Simulation summary

## BaPbWO6 in P312, No. 149
DFT (PBEsol) results
K_0: 77 GPa

## WNbMoAl in P4mm, No. 99, lattice fixed to that of TiNbMoAl
DFT (r2SCAN) results
remark: doubtful
ab-plane electron-phonon resistivity at 300 K: 88.67 μΩ-cm
e-ph resistivity at 300 K (I ∥ c): 108.7 μΩ-cm
λ: 1.240
electron mean free path λ (300 K): 1.408 nm

## Au2In2Sb in P-3m1, No. 164
hybrid DFT (HSE06) results
formation energy from the elements: -0.10 eV per atom

## Cu2InBSe4 in I-4, No. 82
SevenNet-l3i5+D3(BJ) (machine-learned potential) results
cell volume per atom: 20.5 Å3/atom

## SrCaPtAu in F-43m, No. 216
DFT (r2SCAN) results
formation energy from the elements: -0.82 eV per atom

## YSc3O8 in Cm, No. 8
r2SCAN+D3(BJ) results
remark: doubtful
hole eff. mass (directional harmonic avg.): 2.055 m_e

## Sc3Hf2ZrIr6 in C2/m, No. 12
hybrid DFT (HSE06) results
electronic DOS in a window of about ±0.4 eV centered on the Fermi energy: 0.320 states/eV per atom
mixing energy relative to ScHfIr2 and ScZrIr2 in the Cmmm structure: 0.045 meV/atom

## BaLaAuS3 in Cmcm, on the lattice of BaLaAgS3
hybrid DFT (HSE06) results
theoretical minimum direct band gap: 2.694 eV